RhI₃/RhAl(110) with mixed Al/Rh termination
functional: rev-vdW-DF2
remark: some starts fell apart, so it may be short-lived
smallest bond length between Rh of the adsorbate and Al of the surface: 2.36 Å
shortest bond between an Rh atom of the adsorbate and an Rh atom of the surface: 2.91 Å
smallest bond length between I of the adsorbate and Rh of the surface: 2.74 Å
smallest bond length between I of the adsorbate and Al of the surface: 3.11 Å
longest Rh–I bond in the adsorbed species: 2.82 Å